First-principles data

RuTa3S6 in P6322 was studied in r2SCAN, where its bulk modulus B_0 equals 121 GPa. Within PBE, Ta5ReRu2Os2 in R-3m (NM calculation) is found to have a bulk modulus B_0 of 264 GPa. Within r2SCAN, LiAl2SbO6 in R-3 is found to have a bulk modulus B_0 of 200 GPa. Rb2AuBi in Cmcm was studied in r2SCAN+rVV10, where its bulk modulus B_0 equals 17 GPa. Within r2SCAN+rVV10, CuGe2O5(OH) in Pmn21 is found to have a bulk modulus B_0 of 205 GPa. Ca2MnSbO6 in P-1 was studied in r2SCAN, where its bulk modulus B_0 equals 156 GPa. TaOsGe in Pnma was studied in r2SCAN, where its bulk modulus B_0 equals 255 GPa. Within r2SCAN, anti-Ruddlesden–Popper Ca4As2O in I4/mmm is found to have a bulk modulus B_0 of 62 GPa. Within r2SCAN, YThCo4B4 in P4/mmm is found to have a bulk modulus B_0 of 166 GPa. Within r2SCAN, YMgPt4B4 in C2 is found to have a bulk modulus B_0 of 169 GPa. CaTiMoO5 in Pmn21 was studied in r2SCAN, where its bulk modulus B_0 equals 74 GPa. CsCl-type CoBe (NM calculation) was studied in PBE, where its bulk modulus B_0 equals 202 GPa. Mn2PdAu2 in I4/mmm was studied in r2SCAN, where its bulk modulus B_0 equals 131 GPa. ThCo2Sn2 in P4/nmm was studied in r2SCAN, where its bulk modulus B_0 equals 106 GPa. KPtSb in P63/mmc was studied in r2SCAN, where its bulk modulus B_0 equals 43 GPa. Within r2SCAN, La2PtAs2 in P63/mmc is found to have a bulk modulus B_0 of 91 GPa. WRuB2 in Imm2 was studied in r2SCAN, where its bulk modulus B_0 equals 317 GPa. MnPtSi in Pnma (NM calculation) was studied in r2SCAN, where its bulk modulus B_0 equals 242 GPa. Within r2SCAN, V3Be in Pm-3n is found to have a bulk modulus B_0 of 159 GPa. Within r2SCAN, Er2Te4O11 in C2/c is found to have a bulk modulus B_0 of 65 GPa. MgPdTe in F-43m was studied in r2SCAN, where its bulk modulus B_0 equals 83 GPa. BaZnSb2 in I4/mmm was studied in r2SCAN+rVV10, where its bulk modulus B_0 equals 44 GPa. HgAu2GeTe4 in I222 was studied in r2SCAN+rVV10, where its bulk modulus B_0 equals 23 GPa. Within PBE, TaOs in P4/mmm is found to have a bulk modulus B_0 of 284 GPa. FeAl3O6 in R32 was studied in r2SCAN+U, where its bulk modulus B_0 equals 245 GPa. LuPtAs in P63/mmc was studied in r2SCAN, where its bulk modulus B_0 equals 127 GPa. Within r2SCAN, VSiN2 in R-3m (NM calculation) is found to have a bulk modulus B_0 of 312 GPa. V7Ir9 in I4/mmm was studied in PBE, where its bulk modulus B_0 equals 283 GPa. Within PBE, SmRu3 in Pm-3m is found to have a bulk modulus B_0 of 167 GPa. Within r2SCAN+rVV10, In2TeS in R3m is found to have a bulk modulus B_0 of 23 GPa. Within r2SCAN+U, CaCo2O4 in Pnma is found to have a bulk modulus B_0 of 216 GPa. Pd3Ag2HgTe2 in Pmma was studied in r2SCAN+rVV10, where its bulk modulus B_0 equals 115 GPa.